DFT results

formula; case; method; remark; highest overall energy barrier for domain-wall motion past the defect in the easier direction [eV]; Ea for domain-wall motion past the defect (overall, hard direction) [eV]
Sr_Hf point defect in Pca21-HfO2, located at the 90° domain wall (head-to-tail configuration, wall plane (011)); twin variants related by abc → acb, charge state -2, defect coordinates (0, 0, 0) referred to the paraelectric parent cell, one defect in 74 Å² of wall, wall moves by O displacements within the original cation tetrahedra; r2SCAN+rVV10; "not checked against measurements; the periodic cell distorts the wall's potential step; the wall slides freely from some places; uncorrected for its images' field, which can attract the wall"; 0.453; 0.649
a vacancy of O at the 180° domain wall on (010) in polar orthorhombic (Pca21) HfO2; with the tetragonal pattern kept and the polar layers in register, at -2% biaxial strain across the polar axis, charge 0, defect at (0.25, 0.75, 0.25) of the non-polar parent's cell, 3-fold O site, one defect per 52 Å² of wall, wall moving with oxygen staying in its cation tetrahedron; LDA on r2SCAN+rVV10 geometries; not checked against measurements; 0.126; 0.126
La impurity replacing Hf at the 180° DW on (010) in the polar o-phase (Pca2_1) of Hf0.5Zr0.5O2; same tetragonal pattern either side, aligned polar layers, cations layer-ordered with planes alternating along c, biaxial strain of -1% across the polar axis, charge state -1, defect position (0, 0, 0) relative to the non-polar parent cell, one defect per 53 Å² of wall, wall stepping with oxygen held in its cation tetrahedron; HSE06 on r2SCAN+rVV10 geometries; "not checked against measurements; the wall slides freely from some places; uncorrected for its images' field, which can attract the wall"; 0.408; 0.566
Si impurity replacing Hf at the 180° DW on (010) in the polar o-phase (Pca2_1) of Hf0.5Zr0.5O2; same tetragonal pattern either side, aligned polar layers, cations layer-ordered with planes alternating along c, biaxial strain of -1% across the polar axis, charge state 0, defect position (0, 0, 0) relative to the non-polar parent cell, one defect per 53 Å² of wall, wall stepping with oxygen held in its cation tetrahedron; PBEsol on r2SCAN+rVV10 geometries; "not checked against measurements; the wall slides freely from some places; an upper bound"; 0.891; 0.891